According to r2SCAN+rVV10, Ni_3 cluster on monolayer MoS2 (most stable flat-lying geometry) has a shortest Ni-Ni distance within the cluster of 3.01 Å, a shortest distance to a surface S atom of 2.08 Å, a net Bader charge on the cluster of 1.08 e, a net Hirshfeld spin moment on the cluster of 0.0 μB and an adhesion energy against the free cluster frozen in this shape (positive if bound) of 7.46 eV.

According to r2SCAN+rVV10, a 4-atom Ni cluster on Ru(0001) (lowest heaped or upright form) has a shortest Ni-Ni distance within the cluster of 2.29 Å, a shortest distance to a surface Ru atom of 2.47 Å, a net Bader charge on the cluster of 0.22 e, a net Hirshfeld spin moment on the cluster of 3.8 μB and an adhesion energy against the free cluster frozen in this shape (positive if bound) of 8.92 eV.

At the r2SCAN+rVV10 level, Ni4/Ag(111) (most stable flat-lying geometry) shows a shortest Ni-Ni distance within the cluster of 2.32 Å, a shortest distance to a surface Ag atom of 2.53 Å, a net Bader charge on the cluster of 0.19 e, a net Hirshfeld spin moment on the cluster of 3.9 μB and an adhesion energy against the free cluster frozen in this shape (positive if bound) of 6.13 eV.

At the r2SCAN+rVV10 level, a cluster of 6 Ni atoms on graphene (most stable flat-lying geometry) shows a shortest Ni-Ni distance within the cluster of 2.29 Å, a shortest distance to a surface C atom of 2.07 Å, a net Bader charge on the cluster of 1.08 e, a net Hirshfeld spin moment on the cluster of 4.4 μB and an adhesion energy against the free cluster frozen in this shape (positive if bound) of 1.78 eV.

At the PBEsol level, Ni_4 on β-Mo2N-structured tetragonal W2N(001), bare surface (most stable 3D or vertical isomer) (remark: the surface is metastable, as it has a lower form) shows a shortest Ni-Ni distance within the cluster of 2.25 Å, a shortest distance to a surface N atom of 1.86 Å, a net Bader charge on the cluster of -0.40 e, a net Hirshfeld spin moment on the cluster of 0.6 μB and an adhesion energy against the free cluster frozen in this shape (positive if bound) of 9.79 eV.

At the PBEsol level, Ni_5 cluster on the bare TiN(111) surface with Ti as the outermost layer (most stable 3D or vertical isomer) (remark: includes a change of the slab's own moment; the slab's magnetism may be an artefact) shows a shortest Ni-Ni distance within the cluster of 2.24 Å, a shortest distance to a surface Ti atom of 2.28 Å, a net Bader charge on the cluster of -2.82 e, a net Hirshfeld spin moment on the cluster of 0.0 μB and an adhesion energy against the free cluster frozen in this shape (positive if bound) of 13.54 eV.

At the r2SCAN+rVV10 level, a supported Ni_6 cluster on bare AlN(10-10) (most stable 3D or vertical isomer) (remark: the program warned about an electronic state) shows a shortest Ni-Ni distance within the cluster of 2.22 Å, a shortest distance to a surface N atom of 1.85 Å, a net Bader charge on the cluster of -0.39 e, a net Hirshfeld spin moment on the cluster of 4.3 μB and an adhesion energy against the free cluster frozen in this shape (positive if bound) of 10.10 eV.

At the r2SCAN+rVV10 level, a 3-atom Ni cluster on Si(111), with one CH3 on each top Si atom (lowest heaped or upright form) (remark: may include a change of the surface itself; an atom lies within the surface) shows a shortest Ni-Ni distance within the cluster of 2.46 Å, a shortest distance to a surface H atom of 1.78 Å, a net Bader charge on the cluster of -0.67 e, a net Hirshfeld spin moment on the cluster of 0.0 μB and an adhesion energy against the free cluster frozen in this shape (positive if bound) of 8.61 eV.

According to PBEsol, a 2-atom nickel cluster adsorbed on θ-TaN(0001) whose next N sites are all filled by NH (most stable 3D or vertical isomer) (remark: an idealized termination) has a shortest Ni-Ni distance within the cluster of 2.12 Å, a shortest distance to a surface N atom of 1.98 Å, a net Bader charge on the cluster of 0.21 e, a net Hirshfeld spin moment on the cluster of 2.3 μB and an adhesion energy against the free cluster frozen in this shape (positive if bound) of 2.45 eV.

At the r2SCAN+rVV10 level, a supported Ni_5 cluster on bare GaN(10-10) (most stable 3D or vertical isomer) (remark: the program warned about an electronic state) shows a shortest Ni-Ni distance within the cluster of 2.25 Å, a shortest distance to a surface N atom of 1.98 Å, a net Bader charge on the cluster of 0.57 e, a net Hirshfeld spin moment on the cluster of 0.0 μB and an adhesion energy against the free cluster frozen in this shape (positive if bound) of 8.13 eV.

At the PBEsol level, Ni5/Ti(0001) (most stable 3D or vertical isomer) (remark: the program warned about an electronic state; the slab's magnetism may be an artefact) shows a shortest Ni-Ni distance within the cluster of 2.28 Å, a shortest distance to a surface Ti atom of 2.30 Å, a net Hirshfeld spin moment on the cluster of 0.0 μB and an adhesion energy against the free cluster frozen in this shape (positive if bound) of 14.95 eV.

According to r2SCAN+rVV10, a 2-atom Ni cluster on monolayer MoSe2 (lowest flat-lying form) has a shortest Ni-Ni distance within the cluster of 2.32 Å, a shortest distance to a surface Se atom of 2.13 Å, a net Bader charge on the cluster of 0.27 e, a net Hirshfeld spin moment on the cluster of 0.0 μB and an adhesion energy against the free cluster frozen in this shape (positive if bound) of 3.63 eV.

According to r2SCAN+rVV10, a 4-atom Ni cluster on bare MgO(100) (lowest heaped or upright form) has a shortest Ni-Ni distance within the cluster of 2.24 Å, a shortest distance to a surface O atom of 1.89 Å, a net Bader charge on the cluster of -0.29 e, a net Hirshfeld spin moment on the cluster of 3.9 μB and an adhesion energy against the free cluster frozen in this shape (positive if bound) of 3.52 eV.

At the r2SCAN+rVV10 level, a 4-atom Ni cluster on the bare m-HfO2(-111) surface (most stable flat-lying geometry) shows a shortest Ni-Ni distance within the cluster of 2.26 Å, a shortest distance to a surface O atom of 1.88 Å, a net Bader charge on the cluster of 0.34 e, a net Hirshfeld spin moment on the cluster of 0.0 μB and an adhesion energy against the free cluster frozen in this shape (positive if bound) of 5.71 eV.

At the RPBE level, Ni5/Co(0001) (most stable 3D or vertical isomer) shows a shortest Ni-Ni distance within the cluster of 2.39 Å, a shortest distance to a surface Co atom of 2.34 Å, a net Bader charge on the cluster of -0.10 e, a net Hirshfeld spin moment on the cluster of 4.4 μB and an adhesion energy against the free cluster frozen in this shape (positive if bound) of 7.42 eV.

At the r2SCAN+rVV10 level, Ni_5 on low-temperature (α) cristobalite SiO2(101), 4.9 F·nm⁻² (most stable 3D or vertical isomer) shows a shortest Ni-Ni distance within the cluster of 2.23 Å, a shortest distance to a surface O atom of 1.92 Å, a net Bader charge on the cluster of 0.68 e, a net Hirshfeld spin moment on the cluster of 4.1 μB and an adhesion energy against the free cluster frozen in this shape (positive if bound) of 1.84 eV.

At the r2SCAN+rVV10 level, Ni5/Cu(100) (most stable flat-lying geometry) shows a shortest Ni-Ni distance within the cluster of 2.31 Å, a shortest distance to a surface Cu atom of 2.34 Å, a net Bader charge on the cluster of -0.14 e, a net Hirshfeld spin moment on the cluster of 4.0 μB and an adhesion energy against the free cluster frozen in this shape (positive if bound) of 11.31 eV.

According to PBEsol, Ni_5 adsorbed on pristine β-Mo2N(001) (most stable 3D or vertical isomer) has a shortest Ni-Ni distance within the cluster of 2.26 Å, a shortest distance to a surface N atom of 1.85 Å, a net Bader charge on the cluster of -0.59 e, a net Hirshfeld spin moment on the cluster of 0.8 μB and an adhesion energy against the free cluster frozen in this shape (positive if bound) of 11.53 eV.

At the r2SCAN+rVV10 level, Ni_5 cluster on monolayer WS2 (most stable 3D or vertical isomer) shows a shortest Ni-Ni distance within the cluster of 2.33 Å, a shortest distance to a surface S atom of 2.06 Å, a net Bader charge on the cluster of 1.18 e, a net Hirshfeld spin moment on the cluster of 0.4 μB and an adhesion energy against the free cluster frozen in this shape (positive if bound) of 7.72 eV.

According to r2SCAN+rVV10, a supported Ni_4 cluster on bare NiAl(110) (most stable flat-lying geometry) has a shortest Ni-Ni distance within the cluster of 2.33 Å, a shortest distance to a surface Al atom of 2.30 Å, a net Bader charge on the cluster of -2.04 e, a net Hirshfeld spin moment on the cluster of 2.8 μB and an adhesion energy against the free cluster frozen in this shape (positive if bound) of 8.91 eV.

According to r2SCAN+rVV10, a 6-atom Ni cluster on bare WC(0001), ending in W (lowest heaped or upright form) has a shortest Ni-Ni distance within the cluster of 2.27 Å, a shortest distance to a surface W atom of 2.38 Å, a net Bader charge on the cluster of -1.70 e, a net Hirshfeld spin moment on the cluster of 2.3 μB and an adhesion energy against the free cluster frozen in this shape (positive if bound) of 15.43 eV.

According to r2SCAN+rVV10, Ni4/Al(111) (most stable flat-lying geometry) has a shortest Ni-Ni distance within the cluster of 2.35 Å, a shortest distance to a surface Al atom of 2.24 Å, a net Hirshfeld spin moment on the cluster of 0.0 μB and an adhesion energy against the free cluster frozen in this shape (positive if bound) of 10.33 eV.